Simulation summary

Formula; Case; Theory; Shortest Zr-O bond distance [Å]; Longest Zr–O bond [Å]; Bond length between surface Zr and adsorbate N [Å]
bare monoclinic ZrO2(-111); "surface Zr atom (bonded to 6 O, and to N of the adsorbate; 0.9 Å below the adsorbate-free surface's top heavy atom; one of 2 alike) beside intact adsorbed SiH(NMe2)3, coverage 0.75 per nm²"; r²SCAN+rVV10; 2.09; 2.32; 2.27